- BiFeSbO6 (space group P312, No. 149): r2SCAN+U 298 K rms displacement ⟨u_c²⟩^(1/2) of oxygen atoms 0.087 angstrom, root-mean-square displacement of oxygen perpendicular to the c axis at 298 K 0.080 angstrom
- MnPtTeO6 (space group P-31c): r2SCAN+U 298 K rms displacement ⟨u_c²⟩^(1/2) of oxygen atoms 0.082 angstrom, root-mean-square displacement of oxygen perpendicular to the c axis at 298 K 0.074 angstrom
- CoPt3O6 (space group Cmmm, No. 65): r2SCAN+U square root of the a-axis mean-square displacement of Co at 298 K 0.100 angstrom, rms displacement u_rms of Co along [010] at T = 298 K 0.074 angstrom, 298 K rms displacement ⟨u_c²⟩^(1/2) of cobalt atoms 0.066 angstrom, square root of the a-axis mean-square displacement of Pt at 298 K 0.048 angstrom, rms displacement u_rms of Pt along [010] at T = 298 K 0.049 angstrom, 298 K rms displacement ⟨u_c²⟩^(1/2) of platinum atoms 0.052 angstrom
- Gd(OH)2Cl (space group P21/m): r2SCAN meta-GGA square root of the a-axis mean-square displacement of H at 298 K 0.173 angstrom, rms displacement u_rms of H along [010] at T = 298 K 0.189 angstrom, 298 K rms displacement ⟨u_c²⟩^(1/2) of hydrogen atoms 0.136 angstrom, square root of the a-axis mean-square displacement of Cl at 298 K 0.124 angstrom, rms displacement u_rms of Cl along [010] at T = 298 K 0.102 angstrom, 298 K rms displacement ⟨u_c²⟩^(1/2) of chlorine atoms 0.103 angstrom
- Na2Sb4O7 (space group C2/c, No. 15): r2SCAN meta-GGA square root of the a-axis mean-square displacement of O at 298 K 0.143 angstrom, rms displacement u_rms of O along [010] at T = 298 K 0.126 angstrom, 298 K rms displacement ⟨u_c²⟩^(1/2) of oxygen atoms 0.126 angstrom
- Al2SeO6 (space group Pnnm, No. 58): r2SCAN meta-GGA square root of the a-axis mean-square displacement of O at 298 K 0.065 angstrom, rms displacement u_rms of O along [010] at T = 298 K 0.059 angstrom, 298 K rms displacement ⟨u_c²⟩^(1/2) of oxygen atoms 0.062 angstrom
- Ac4O2S3F2 (space group P-3m1): r2SCAN meta-GGA 298 K rms displacement ⟨u_c²⟩^(1/2) of fluorine atoms 0.136 angstrom, root-mean-square displacement of fluorine perpendicular to the c axis at 298 K 0.082 angstrom
- Ba2MgBiSb (space group Cmc21, No. 36): r2SCAN+rVV10 square root of the a-axis mean-square displacement of Bi at 298 K 0.101 angstrom, rms displacement u_rms of Bi along [010] at T = 298 K 0.112 angstrom, 298 K rms displacement ⟨u_c²⟩^(1/2) of bismuth atoms 0.150 angstrom, square root of the a-axis mean-square displacement of Sb at 298 K 0.099 angstrom, rms displacement u_rms of Sb along [010] at T = 298 K 0.115 angstrom, 298 K rms displacement ⟨u_c²⟩^(1/2) of antimony atoms 0.106 angstrom